{"formula": "iridium diphosphide(010) slab", "sg": "#14", "case": "8.7 Å film", "measured": "bulk IrP2 (arsenopyrite, P21/c): optical gap 1.1 eV (single crystal, 295 K, contains 0.24 wt% Sn and 0.006 wt% Cu, optical absorption)", "xc": "HSE06 hybrid DFT", "theoretical band gap [eV]": 0.00}
{"formula": "SnZnSeTe", "sg": "#8", "case": "neutral vacancy on the selenium sublattice, 36-atom cell", "xc": "r2SCAN+rVV10", "mean outward shift of the defect site's first shell of neighbours [Å]": 0.438, "largest shift of a host atom [Å]": 1.519}
{"formula": "Ag4Zn4Al3GaTe12", "sg": "#1", "xc": "TM", "remark": "doubtful: it includes the strain energy of another functional's geometry", "energy of mixing from AgZnGaTe3 and AgZnAlTe3 in the Cm structure [meV/atom]": 0.146}
{"formula": "Mg-In-Bi compound MgInBi", "sg": "#62", "xc": "DFT (PBEsol)", "volume [Å³ per atom]": 27.7}